Calculated properties

At the r2SCAN level, Mg₆Ni₁₆As₇ (#225) shows a shear modulus G of 62 GPa and a tensile modulus of 163 GPa.
At the r2SCAN level, Ni3GeSi5 (Cmce) shows a magnetization M of 0.0 μ_B/atom.
According to r2SCAN, CuAuGa (#189) has a magnetization M of 0.0 μ_B/atom.
According to r²SCAN+D4, Zr₃Bi₂P₂ (#166) has an energy cost of exfoliation per unit area (ΔE_exf) of 19.9 meV/Å² and an exfoliation energy excluding the vdW contribution of 8.3 meV/Å².